Simulation summary

wurtzite CoO(0001) with 5.7 bridging OH per nm² (a model of cobalt's native oxide) versus methylated amorphous SiO2 (a model of SiOCH), with 2.8 Si-CH3 and 1.4 OH per nm², initial uptake of bis(ethylcyclopentadienyl)ruthenium after the inhibitor acetic acid (100 Pa; a full layer wherever it stays), at 10 Pa precursor
functional: transition-state theory on optB88-vdW//r2SCAN+rVV10 (no better than guessing on published processes)
remark: r2SCAN+rVV10 missed its lab check on sticking probabilities; first steps on ideal surfaces, not a film's selectivity; one patch of a glass that a learned potential made; the limits are for a further step that takes 1 s or no time; the slab may have a lower form; this approach missed its lab check on selectivity; this method nearly closes the oxide's gap; uptake on oxidised Co is rough
lower limit of log10(uptake rate on oxidized Co / uptake rate on SiOCH) at 150 °C: -13.2
lower limit of log10(uptake rate on oxidized Co / uptake rate on SiOCH) at 250 °C: -14.2
lower limit of log10(uptake rate on oxidized Co / uptake rate on SiOCH) at 350 °C: -14.8
log10 of the oxidized-Co/SiOCH uptake rate ratio, upper limit, at 150 °C: -1.8
log10 of the oxidized-Co/SiOCH uptake rate ratio, upper limit, at 250 °C: -2.5
log10 of the oxidized-Co/SiOCH uptake rate ratio, upper limit, at 350 °C: -2.9